formula & symmetry & case & functional & A$_{iso}$(¹³C) [MHz] & dipolar ¹³C hyperfine coupling constant T (A∥ = a$_{iso}$ + 2T) [MHz] & spin density integrated over the atom's Voronoi cell [electrons] \\
\hline
4H-CSi & - & defect pair of antisite carbon on the silicon sublattice and a silicon vacancy defect, 4H polytype, charge -2, spin 1, on the hexagonal site of Si and the quasi-cubic site of Si, about C1 symmetry, nucleus: C with 3 Si at 1.80 to 1.81 Å, 3.39 Å from the atom with the most spin & DD-PBE0 on HSE06 geometries & 34.9 & 15.0 & 0.336 \\
cubic diamond (C) & - & substitutional fluorine, charge -2, spin 1/2, about Cs symmetry, nucleus: C with 4 C at 1.52 to 1.55 Å, 2.31 Å from the atom with the most spin & PBEsol on HSE06 geometries & 38.5 & 3.28 & 0.031 \\
alpha-Al2O3 & R-3c & C on Al's site next to interstitial O, charge +2, spin 1/2, about C1 symmetry, nucleus: C with 4 O at 1.37 to 1.41 Å, part of the defect, 2.83 Å from the atom with the most spin & DD-PBE0 on HSE06 geometries & -3.12 & 0.94 & 0.001 \\